Within HISS, In-site Re in indium phosphide (InP) (M_tot = 2 μ_B at q = +2, M_tot = 1 μ_B at q = +1) (remark: this method missed its lab check) is found to have a transition level ε(+/2+) measured from the VBM of 0.28 eV and a transition level ε(+/2+) measured down from the CBM of 1.45 eV. Within r²SCAN+rVV10, the reaction Hf-N + HCl → Hf-Cl + H-N of one molecule with one Hf-N bond in Hf2Si2O5N2 in the amorphous state (one site chosen for a low TS energy: bond length 2.12 Å, Hf under attack bound to 3 O and 2 N, departing N bound to 1 Si and 2 Hf at 99° and 135° from the bond) (remark: barely checked against measurements; a learned potential made the glass; probably about 0.2 eV too low, to judge by coupled cluster on molecules; the search is unsure in glasses with a metal; the attacked bond doesn't fully break) is found to have a TS energy (relative to the isolated molecule and bare glass) of 0.68 eV and an energy barrier relative to the most stable pre-reaction complex at the bond of 0.43 eV. Within TASK on r²SCAN geometries, Zn2SnO4 (P4122) with Si at 3.12% of the Zn positions and a dopant density of 7.7×10^20 cm^-3 (neutral dopant in a periodic supercell, site coordinated by 4 O, undoped r2SCAN lattice parameters, site symmetry 2, without SOC) (remark: not checked against measurements; another form is close in energy, and other methods may prefer it) is found to have a doped-to-undoped band velocity ratio at the Fermi surface, corrected for supercell band folding of 0.99, an unfolded spectral weight at the Fermi level of 93 %, a Si contribution to the band at the Fermi level of 0.6 % and a wavefunction weight of the undoped band on the replaced atom at kF of 0.9 %. Within RPBE//rev-vdW-DF2, Al(CH3CH(CH2)CH3)3 adsorbed on Al-terminated θ-CuAl2(001) precovered with 7.1 Cl per nm² (1.83 nm² cell) (remark: the same calculation in rev-vdW-DF2 missed its lab check on clean surfaces; the surface itself rearranges; it may split as it lands; an adsorbed state may be short-lived; it binds differently on the clean surface) is found to have a shift in adsorption energy vs. the clean surface (positive if weaker) of 0.27 eV. Within PBEsol on HSE06 geometries, a defect pair of Ga-site Mg and Ga-site B in gallium nitride (GaN) (charge 0, spin 1/2, about C1 symmetry, nucleus: Ga with 4 N at 1.93 to 1.96 Å, 3.5 Å from the atom with the most spin) is found to have a ⁶⁹Ga quadrupolar coupling constant CQ of 3.43 MHz and a N↑ − N↓ in the atom's Voronoi cell of -0.001 electrons. Ni(CH2CHCH2)2* on NiSi(010) (Ni/Si termination, cell with b < a < c) was studied in rev-vdW-DF2 (remark: some starts fell apart, so it may be short-lived), where its nearest-neighbour Ni_ads–Si_surf distance equals 2.16 Å, its shortest adsorbate-surface Ni-Ni bond length equals 2.44 Å, its nearest-neighbour C_ads–Si_surf distance equals 1.94 Å, its longest intra-adsorbate Ni-C bond length equals 2.08 Å and its longest carbon-carbon bond length in the adsorbate equals 1.54 Å. Within r²SCAN+rVV10, the reaction As-As + H2 → As-H + H-As of one molecule with one As-As bond in As2Se3 in the amorphous state (at one 2.54 Å bond picked for a low product, with the attacked As bonded to 2 Se and 1 As, and the leaving As to 2 Se and 1 As at angles of 84° and 114° to the bond) (remark: a learned potential made the glass) is found to have a ZPE correction to the energy of the unreacted molecule next to the bond (relative to the free gas and bare glass) of 0.08 eV and a ZPE-corrected minus uncorrected reaction energy (both measured from the free gas and the empty glass) of 0.14 eV. An O atom (bonded to 2 Ga and 1 Zn; 1.86 Å from the defect) at interstitial H (charge +1; as a hydroxyl; nearest metals Zn at 2.4 Å, In at 2.5 Å, Zn at 2.5 Å, Ga at 2.6 Å and Zn at 2.7 Å) in a-InGaZnO (In:Ga:Zn = 3:2:1) was studied in LAK on r²SCAN geometries (remark: such values missed their lab check; a learned potential made the glass), where its ¹⁷O NMR quadrupolar coupling parameter C_Q equals 3.89 MHz.